Compound, Space group, System, Theory, "Band gap of the bands used, in HSE06 with spin-orbit coupling [eV]"
PdBr2, P21/c, -, r2SCAN's bands fitted to HSE06's (with spin-orbit coupling), 2.26
tetragonal YAuTe2, P-421m, "temperature: 600, bands: hse06, carriers: holes, doping: 19", r2SCAN's bands fitted to HSE06's (with spin-orbit coupling), 0.65
BiInTe, Pnma, "temperature: 600, bands: hse06, carriers: electrons, doping: 19", r2SCAN's bands fitted to HSE06's (with spin-orbit coupling), 0.28
Si2C, P42/ncm, "temperature: 900, bands: hse06, carriers: holes, doping: 19", r2SCAN's bands fitted to HSE06's (with spin-orbit coupling), 1.68
orthorhombic ordered RuIn0.5Ga2Al0.5, Pnnm, "temperature: 600, bands: hse06, carriers: holes, doping: 19", r2SCAN's bands fitted to HSE06's (with spin-orbit coupling), 0.35
rhombohedral AgCu3O2, R-3m, "temperature: 600, bands: hse06, carriers: holes, doping: 19", r2SCAN's bands fitted to HSE06's (with spin-orbit coupling), 1.82
tetragonal Cu2ZnSiTe4, I-4, "temperature: 600, bands: hse06, carriers: holes, doping: 19", r2SCAN's bands fitted to HSE06's (with spin-orbit coupling), 1.08
monoclinic Zn2BiSb3, P21/c, -, r2SCAN's bands fitted to HSE06's (with spin-orbit coupling), 0.44
rhombohedral YCo4Sn3Sb9, R3, "temperature: 300, bands: hse06, carriers: electrons, doping: 19", r2SCAN's bands fitted to HSE06's (with spin-orbit coupling), 0.22
monoclinic KNa3InGa3BiSb15, Pm, "temperature: 600, bands: hse06, carriers: electrons, doping: 19", r2SCAN's bands fitted to HSE06's (with spin-orbit coupling), 0.59
Hg4As3P5, P1, -, r2SCAN's bands fitted to HSE06's (with spin-orbit coupling), 1.02
trigonal GeSiTe3, P-3, "temperature: 600, bands: hse06, carriers: electrons, doping: 19", r2SCAN's bands fitted to HSE06's (with spin-orbit coupling), 1.28
As2Te2Se, P21/c, "temperature: 600, bands: hse06, carriers: electrons, doping: 19", r2SCAN's bands fitted to HSE06's (with spin-orbit coupling), 1.38
cubic Ag3Ge2Si3P6, I-43m, "temperature: 900, bands: hse06, carriers: electrons, doping: 19", r2SCAN's bands fitted to HSE06's (with spin-orbit coupling), 0.83
orthorhombic Na2CuSb, Cmcm, "temperature: 600, bands: hse06, carriers: holes, doping: 19", r2SCAN's bands fitted to HSE06's (with spin-orbit coupling), 0.95
monoclinic ordered SnTe0.5Se0.5, P21, "temperature: 600, bands: hse06, carriers: electrons, doping: 19", r2SCAN's bands fitted to HSE06's (with spin-orbit coupling), 0.89